Calculated properties

Formula	Symmetry	Case	Theory	Remark	Result
dissociation step *CCHCHC(O)CCHCHC → *CCHCHCO + *CCHCHC on the (111) facet of Pt	-	-	harmonic transition-state theory on RPBE//rev-vdW-DF2	-	log10 of the forward rate constant in s⁻¹ at 200 °C 3.3; log10 of the forward rate constant in s⁻¹ at 300 °C 5.1; log10 of the forward rate constant in s⁻¹ at 400 °C 6.3; log10 of the reverse rate constant in s⁻¹ at 300 °C, per site at unit coverages -2.1
Ni(CH2CHCH2)2 on Ni-terminated δ-Ni2Si(100) (b < a < c setting) with 2.9 N(CH3)2 nm⁻² preadsorbed	-	A = 1.05 nm²	rev-vdW-DF2	this method missed its lab check on clean surfaces; the layer rearranges into a higher form than its reference, and a lower one may exist; an adsorbed state may be short-lived; it binds differently on the clean surface	ΔE_ads relative to the clean surface (positive = weaker adsorption) 1.57 eV
α-cristobalite SiO2(101) with 4.9 single silanols per nm²	-	band of the Si-O stretch of OH bonded to Si (mixed with the motion of the slab's own bonds; the lower in wavenumber of 2 such; one mode per cell) at the reacting site after the step O-H* + HfCl4 → O-HfCl3* + HCl, 1.6 nm² cell	rev-vdW-DF2	not checked against measurements; the product may have lower forms	IR intensity per cell with the field normal to the surface 41 km/mol
polar o-Hf0.5Zr0.5O2 with 6.25% of the cations replaced by Mg and 3.12% of the O sites left vacant as compensation	-	Hf15Zr15Mg2O62 SQS supercell, one configuration, matched to the polar phase's (111) plane at 0% biaxial strain, own lowest-energy orientation	PBEsol	not checked against measurements	shortest axis of the pseudocubic unit cell 5.046 angstrom; pseudocubic lattice parameter b_pc, with a_pc ≤ b_pc ≤ c_pc 5.058 angstrom; max(a_pc, b_pc, c_pc) 5.224 angstrom
interstitial H in amorphous In-Sn-O with an In/Sn atomic ratio of 9/1	-	structure 3, 153 atoms per cell	HISS + transition-state theory with r2SCAN prefactors	a learned potential made the glass; the activation energy is too high, to judge by measurements on In-Ga-Zn oxides	activation energy E_a for diffusion of the defect with charge +1 between 100 and 400 °C 1.32 eV; log10 of the pre-exponential factor of the diffusion coefficient in cm²/s, q = +1, from 100 to 400 °C -0.5
amorphous In-Ga-Zn-O (In:Ga:Zn = 1:2:1)	-	O atom (bonded to 2 In and 2 Ga; 3.63 Å from the defect) at an O vacancy (charge 0; the missing O was bonded to 2 In, 1 Ga and 1 Zn; nearest metals Zn at 1.7 Å, In at 2.1 Å, In at 2.1 Å, Ga at 2.5 Å and In at 3.3 Å)	r2SCAN	such values missed their lab check; a learned potential made the glass	¹⁷O quadrupolar coupling constant C_Q 2.16 MHz; quadrupolar asymmetry 0.76
Al1 Rh1	Pm-3m, no. 221	vacancy-mediated migration of Na, Al-site substitutional–vacancy pair, vacancy also on the Al site	PBEsol on r2SCAN geometries	not checked against measurements; an upper bound; activation energies built on it missed their lab check	activation energy for migration in three dimensions 2.09 eV; highest saddle-point energy for solute jumps, relative to the most stable solute–vacancy pair 1.64 eV
Au1 Cu3	Pm-3m, no. 221	brittle cleavage parallel to the (100) crystallographic plane, L1₂ structure, asymmetric cut across a 1.87 Å interlayer gap, only Cu outermost on one side, Cu and Au on the other	r2SCAN+rVV10 on r2SCAN geometries	not checked against measurements	ideal work of separation to form two surfaces relaxed with (1×1) periodicity 3.67 J/m2; ideal work of separation W_sep to create two unrelaxed surfaces 3.73 J/m2; ideal cleavage strength (rigid separation, estimated at the opening where the r2SCAN stress peaks) 23.0 GPa
reaction Ru(CH2CHCHCH2)(PhEt)* → Ru(PhEt)* + CH2CHCHCH2* on Ru(10-15) precovered with 11.8 H per nm²	-	1.69 nm² cell, PhEt: ethylbenzene	r2SCAN+rVV10//rev-vdW-DF2	the same calculation in rev-vdW-DF2 missed its lab check on clean surfaces' barriers; an adsorbate's ring lies on the surface, and has nearly left its metal	reaction barrier measured from the adsorbed reactant 0.45 eV
m-ZrO2	-	N substituting for O adjacent to Sc substituting for Zr, charge -1, spin 1/2, on the O site with 4 Zr at a mean 2.21 Å, about C1 symmetry, nucleus: O with 4 Zr at 2.14 to 2.32 Å, 2.63 Å from the atom with the most spin	PBEsol on HSE06 geometries	this charge is never the stable one	a_iso(¹⁷O) -9.27 MHz; ¹⁷O anisotropic hfi parameter (A∥ − a)/2 -5.46 MHz; nuclear quadrupole coupling constant of ¹⁷O -0.72 MHz; site spin magnetisation (Voronoi-cell integration) 0.034 electrons
amorphous In-Zn-O with In:Zn = 1:3	-	O atom (bonded to 2 In and 2 Zn; 3.68 Å from the defect) at an O vacancy with one H 3.5 Å away (charge -1; as H on metal; the missing O was bonded to 1 In and 3 Zn; the metals nearest to the vacant site are Zn at 1.5 Å, Zn at 2.0 Å, Zn at 2.1 Å, In at 2.1 Å and In at 3.5 Å)	r2SCAN	not checked against measurements; a learned potential made the glass; it may ionize in a larger cell; metals trap two of the electrons, and in HSE06 such forms are almost never as stable as charge +1; without the cell's charged background, about 0.2 eV higher per unit of positive charge; with the core hole its sign may differ	initial-state O 1s core-level binding energy shift relative to the O average in the defect-free film -0.18 eV; initial-state oxygen 1s core-electron binding energy minus that of the same atom without the defect -0.26 eV
the aqueous cleavage of the Ge-Ge bond of GeH-Ge at a corner of a ten-atom cage cut from germanium and capped with H, as on a (111) face (a cluster model of germanium) by F⁻	-	3 further explicit waters, etchant at 1 mol/L, direct path with no adduct	r2SCAN-D4/SMD//B3LYP-D4	this method missed its lab check	Gibbs free energy of association of the separated reactants into the reactant complex at 25 °C 29.1 kJ/mol; free energy at 25 °C of the bond-cleaved intermediate with a new group on the centre, relative to the isolated reactants 126.8 kJ/mol; Gibbs energy change from the separated reactants to transition state 2 (formation of the Ge–O bond accompanied by hydrogen transfer) at 25 °C 148.1 kJ/mol; Gibbs free energy of the product complex relative to the separated reactants at 25 °C 86.8 kJ/mol